DFT results

CH$_3$CO(ads) → CH$_3$C(ads) + O(ads) on the Ir(111) surface | harmonic transition-state theory on rev-vdW-DF2 (remark: this method missed its lab check on barriers) | log10(k$_1$/s⁻¹), forward step, T = 200 °C: -2.6 | log10(k$_1$/s⁻¹), forward step, T = 300 °C: 0.0 | log10(k$_1$/s⁻¹), forward step, T = 400 °C: 1.9 | log₁₀(k_−1/s⁻¹), reverse step, per site with θ = 1 for each reacting adsorbate, T = 300 °C: -1.4
Langmuir–Hinshelwood step SiH$_4$* + Cl* → SiH$_3$* + HCl* on the (111) surface of Rh precovered with 6.0 Cl per nm², 1.01 nm² cell | harmonic transition-state theory on r2SCAN+rVV10//rev-vdW-DF2 (remark: the same calculation in rev-vdW-DF2 missed its lab check on clean surfaces' barriers; a pose with a barely broken bond is lower; an adsorbed state may be short-lived; it may split as it lands; the slab's lower magnetic state isn't used) | log10 k$_{fwd}$ (s⁻¹ per site, unit coverages) at 200 °C: 5.8 | log10 k$_{fwd}$ (s⁻¹ per site, unit coverages) at 300 °C: 7.2 | log10 k$_{fwd}$ (s⁻¹ per site, unit coverages) at 400 °C: 8.1
decomposition of adsorbed MoO(OH)Cl$_2$ to adsorbed MoOCl$_2$ and adsorbed OH on the Mo(111) surface | harmonic transition-state theory on optB88-vdW//rev-vdW-DF2 (remark: the same calculation in rev-vdW-DF2 missed its lab check on barriers) | log10(k$_1$/s⁻¹), forward step, T = 200 °C: 9.3 | log10(k$_1$/s⁻¹), forward step, T = 300 °C: 10.0 | log10(k$_1$/s⁻¹), forward step, T = 400 °C: 10.5 | log₁₀(k_−1/s⁻¹), reverse step, per site with θ = 1 for each reacting adsorbate, T = 300 °C: 8.1
the reaction CO* → C* + O* on Ru/Si-terminated CsCl-type RuSi(110) | harmonic transition-state theory on RPBE//rev-vdW-DF2 (remark: a much lower path may exist) | log10(k$_1$/s⁻¹), forward step, T = 200 °C: -22.9 | log10(k$_1$/s⁻¹), forward step, T = 300 °C: -16.8 | log10(k$_1$/s⁻¹), forward step, T = 400 °C: -12.5 | log₁₀(k_−1/s⁻¹), reverse step, per site with θ = 1 for each reacting adsorbate, T = 300 °C: -1.0 | log₁₀ of the surface reaction probability per collision from the gas phase at 300 °C: -20.8
reaction SiCH2CHCH2* → CH2CHCH2* + Si* on Si-terminated PtSi(011) (axes b < a < c) | harmonic transition-state theory on RPBE//rev-vdW-DF2 | log10(k$_1$/s⁻¹), forward step, T = 200 °C: 7.3 | log10(k$_1$/s⁻¹), forward step, T = 300 °C: 8.5 | log10(k$_1$/s⁻¹), forward step, T = 400 °C: 9.3 | log₁₀(k_−1/s⁻¹), reverse step, per site with θ = 1 for each reacting adsorbate, T = 300 °C: 10.0
decomposition of adsorbed Ru(C$_2$H$_5$)(CO)$_2$ to adsorbed Ru(C$_2$H$_5$)(CO) and adsorbed CO on the Ru(10$\bar{1}$5) surface | harmonic transition-state theory on optB88-vdW//rev-vdW-DF2 (remark: the same calculation in rev-vdW-DF2 missed its lab check on barriers) | log10(k$_1$/s⁻¹), forward step, T = 200 °C: 12.6 | log10(k$_1$/s⁻¹), forward step, T = 300 °C: 12.7 | log10(k$_1$/s⁻¹), forward step, T = 400 °C: 12.7 | log₁₀(k_−1/s⁻¹), reverse step, per site with θ = 1 for each reacting adsorbate, T = 300 °C: 12.0
CH$_3$CHC* -> CH$_2$CHC* + H* on IrSi(011) with Si termination, in the b < a < c setting | harmonic transition-state theory on RPBE//rev-vdW-DF2 | log10(k$_1$/s⁻¹), forward step, T = 200 °C: 2.9 | log10(k$_1$/s⁻¹), forward step, T = 300 °C: 4.6 | log10(k$_1$/s⁻¹), forward step, T = 400 °C: 5.8 | log₁₀(k_−1/s⁻¹), reverse step, per site with θ = 1 for each reacting adsorbate, T = 300 °C: 5.0
formation of Mo(NH)Cl$_2$* and OH* from Mo(NH)(OH)Cl$_2$* on the Mo/N-terminated (001) facet of β-phase Mo$_2$N | harmonic transition-state theory on r2SCAN+rVV10//rev-vdW-DF2 (remark: the same calculation in rev-vdW-DF2 missed its lab check on barriers; the program warned about an electronic state) | log10(k$_1$/s⁻¹), forward step, T = 200 °C: 0.3 | log10(k$_1$/s⁻¹), forward step, T = 300 °C: 2.6 | log10(k$_1$/s⁻¹), forward step, T = 400 °C: 4.2 | log₁₀(k_−1/s⁻¹), reverse step, per site with θ = 1 for each reacting adsorbate, T = 300 °C: 8.7